Computed values

| Compound | Case | Functional | Remark | Result |
|---|---|---|---|---|
| cyclo[C(CHCH3)CHCHCHCH] adsorbed on Al-terminated NiAl(100) | - | rev-vdW-DF2 | - | shortest bond from adsorbate C to surface Al 2.14 Å; longest C-C bond length within the adsorbate 1.52 Å |
| C on Al3Ti(110), Al-terminated and precovered with 10.7 C adatoms/nm² | surface cell area 1.4 nm² | rev-vdW-DF2 | the surface itself rearranges; the layer has a lower arrangement that the search missed; may include a further rebuilding of the surface | shortest bond from adsorbate C to surface Al 2.02 Å; shortest bond from adsorbate C to surface Ti 2.06 Å |